## cubic K2NbRuO6 (space group Fm-3m, no. 225), neutral Ru vacancy (VRu), 40-atom host supercell, chemical potentials taken from the elemental phases
GGA-PBEsol results
energy of formation: 8.96 eV